{"compound": "hydroxyl-covered wurtzite-type ZnO(0001) bearing 5.6 bridge-bonded OH groups per square nanometer", "system": "surface O atom (bonded to 2 Zn, and to Zn of the adsorbate; 0.3 Å above the adsorbate-free surface's top heavy atom) beside the adsorbed product of the step O-ZnEt* + OH → O-Zn(OH)* + Et (earlier: ZnEt2 binds at O-H and loses Et as C2H6), surface concentration Γ = 0.92 nm⁻²", "method": "r²SCAN+rVV10", "remark": "the slab has an unscreened polarization field; the product may have lower forms", "smallest bond length d(O–Zn) [Å]": 1.97, "longest O–Zn bond [Å]": 2.13, "substrate–adsorbate bond distance d(O–Zn) [Å]": 1.82}